## ordered Sn0.5Si0.5O2 (Pmmm)
SevenNet-0 (machine-learned potential) results
K_0: 219 GPa

## Co-Cu compound Co5Cu (P-62m)
MACE-MPA-0 (machine-learned potential) results
K_0: 179 GPa